DFT results

amorphous indium gallium zinc oxide with an atomic ratio of In:Ga:Zn = 1:3:6, O atom (neighbours Ga at 1.86 Å (which has 4 O), Ga at 1.91 Å (3 O), Zn at 1.92 Å (4 O); 3.08 Å from the defect) at an O vacancy holding one H (charge 0; as H on metal; the missing O was bonded to 1 Ga and 3 Zn; nearest metals Ga at 1.8 Å, Zn at 1.9 Å, Zn at 2.4 Å, Zn at 2.7 Å and Ga at 2.9 Å); LAK on r2SCAN geometries (remark: a learned potential made the glass; it may ionize in a larger cell; this form is never the stable one in HSE06); s-projected atomic spin population (PAW sphere): 0.013 electrons; spin-up minus spin-down p occupancy of the atom's PAW sphere: 0.067 electrons
a-Ga-Zn-O (cation ratio Ga:Zn = 1:1), Ga atom (neighbours O at 1.84, 1.85, 1.87 and 1.89 Å; nearest metal Ga at 3.02 Å; 4.6 Å from the defect) at an O vacancy (charge +1; the missing O was bonded to 1 Ga and 2 Zn; nearest metals Ga at 1.6 Å, Zn at 1.9 Å, Zn at 1.9 Å, Zn at 3.4 Å and Zn at 3.5 Å); r²SCAN (remark: a learned potential made the glass; this form is never the stable one in HSE06); s-projected atomic spin population (PAW sphere): 0.004 electrons; spin-up minus spin-down p occupancy of the atom's PAW sphere: 0.003 electrons; d contribution to the atomic spin moment inside the PAW sphere: 0.001 electrons
a-In-Zn-O (cation ratio In:Zn = 1:2), Zn atom (neighbours O at 1.93, 1.93 and 1.94 Å; H at 1.78 Å; nearest metal Zn at 3.07 Å; 1.78 Å from the defect) at interstitial H (charge 0; as H on metal; nearest metals Zn at 1.8 Å, Zn at 1.8 Å, In at 3.0 Å, In at 3.1 Å and Zn at 3.2 Å); LAK on r2SCAN geometries (remark: a learned potential made the glass; the structure isn't a minimum in HSE06; this form is never the stable one in HSE06); s-projected atomic spin population (PAW sphere): -0.007 electrons; spin-up minus spin-down p occupancy of the atom's PAW sphere: 0.015 electrons; d contribution to the atomic spin moment inside the PAW sphere: 0.047 electrons
a-In-Zn-O (cation ratio In:Zn = 1:3), Zn atom (neighbours O at 1.90, 1.91 and 1.99 Å; H at 1.70 Å; nearest metal Zn at 2.78 Å; 1.7 Å from the defect) at an O vacancy holding two H (charge +1; as two H on metals; the missing O was bonded to 2 In and 2 Zn; nearest metals Zn at 1.8 Å, Zn at 2.4 Å, In at 2.5 Å, In at 2.6 Å and Zn at 2.7 Å); HSE06 on r2SCAN geometries (remark: a learned potential made the glass; the structure isn't a minimum in HSE06; this form is never the stable one in HSE06); s-projected atomic spin population (PAW sphere): -0.016 electrons; spin-up minus spin-down p occupancy of the atom's PAW sphere: 0.014 electrons; d contribution to the atomic spin moment inside the PAW sphere: 0.073 electrons
amorphous indium gallium zinc oxide with an atomic ratio of In:Ga:Zn = 1:4:1, In atom (neighbours O at 2.08, 2.21, 2.25, 2.27 and 2.30 Å; nearest metal Ga at 2.76 Å; 2.13 Å from the defect) with the most spin in its sphere at an O vacancy (charge +1; the missing O was bonded to 1 In, 2 Ga and 1 Zn; nearest metals In at 2.1 Å, Ga at 2.4 Å, Zn at 2.6 Å, Ga at 2.8 Å and Zn at 3.2 Å); LAK on r2SCAN geometries (remark: a learned potential made the glass; this form is never the stable one in HSE06); s-projected atomic spin population (PAW sphere): 0.123 electrons; spin-up minus spin-down p occupancy of the atom's PAW sphere: 0.087 electrons; d contribution to the atomic spin moment inside the PAW sphere: 0.006 electrons
low-density non-crystalline InGaZnO4 (mass density 5.53 g/cm³), Ga atom (neighbours O at 1.83, 1.87 and 1.95 Å; nearest metal Ga at 2.76 Å; 1.83 Å from the defect) with the most spin in its sphere at an O vacancy (charge +1; the missing O was bonded to 3 In and 1 Ga; nearest metals Ga at 1.8 Å, In at 2.3 Å, In at 2.5 Å, In at 2.7 Å and Ga at 3.3 Å); HSE06 on r2SCAN geometries (remark: a learned potential made the glass; this form is never the stable one in HSE06); s-projected atomic spin population (PAW sphere): 0.152 electrons; spin-up minus spin-down p occupancy of the atom's PAW sphere: 0.130 electrons; d contribution to the atomic spin moment inside the PAW sphere: 0.001 electrons
amorphous In-Ga-Zn oxide (In:Ga:Zn = 1:3:2), O atom (neighbours Ga at 1.86 Å (which has 4 O), Ga at 1.88 Å (3 O), Zn at 1.97 Å (4 O); 2.87 Å from the defect) at an O vacancy (charge +1; the missing O was bonded to 2 Ga and 1 Zn; nearest metals Ga at 1.7 Å, Zn at 2.9 Å, Ga at 3.0 Å, Ga at 3.1 Å and Ga at 3.3 Å); r²SCAN (remark: a learned potential made the glass; this form is never the stable one in HSE06); s-projected atomic spin population (PAW sphere): 0.009 electrons; spin-up minus spin-down p occupancy of the atom's PAW sphere: 0.052 electrons
amorphous indium gallium zinc oxide with an atomic ratio of In:Ga:Zn = 2:1:2, Zn atom (neighbours O at 1.89, 1.91 and 1.98 Å; nearest metal Ga at 2.88 Å; 1.9 Å from the defect) at an O vacancy (charge +1; the missing O was bonded to 1 In, 1 Ga and 1 Zn; nearest metals Ga at 1.7 Å, Zn at 1.9 Å, In at 2.1 Å, Zn at 3.3 Å and In at 3.4 Å); LAK on r2SCAN geometries (remark: a learned potential made the glass; this form is never the stable one in HSE06); s-projected atomic spin population (PAW sphere): 0.022 electrons; spin-up minus spin-down p occupancy of the atom's PAW sphere: 0.040 electrons; d contribution to the atomic spin moment inside the PAW sphere: 0.016 electrons